Calculated properties

Task: estimate the r2SCAN result for the C_i-H_i defect pair in cobalt metal [No. 225] (108-site cell, pair separation 4.31 Å, no common host neighbours, C with 6 and H with 6 Co neighbours).
Answer: magnetic moment of C 0.15 μB and magnetic moment of H 0.02 μB